First-principles data

bulk ScF3 (Pm-3m), etch reaction ScF3(s) + 3 C2H6(g) → Sc(C2H5)3(g) + 3 HF(g)
functional: r2SCAN+rVV10
overall energy of reaction per atom etched: 11.75 eV

the reaction Si3H8* → SiH3SiH2* + SiH3* on Si-terminated tetragonal MoSi2(112) precovered with 14.5 F per nm², 1.24 nm² cell
functional: harmonic transition-state theory on RPBE//rev-vdW-DF2
remark: the layer has a lower arrangement that the search missed; the surface itself rearranges; counts from the reactant's rearranged layer; may include a further rebuilding of the surface; no saddle, and the path may rise further
log10(reaction probability per collision from the gas) at 300 °C, site blocking by the layer ignored: -27.4